bare α-Al2O3(0001), surface Al atom (bonded to 5 O; 1.1 Å below the adsorbate-free surface's top heavy atom; one of 2 alike) beside reacted NF3 (split into NO (with O from the slab, with no bond to the surface) and 3 × F (on Al)), coverage 0.73 per nm² by r2SCAN ΔSCF on r2SCAN+rVV10 geometries (remark: its lab check passed, but had no case like this; its calibration, in a metal, may not carry over; other products may be lower) => binding energy E_b of the aluminum 2p3/2 level with respect to the vacuum level of the surface without adsorbates (calibrated to one measured line) 78.79 eV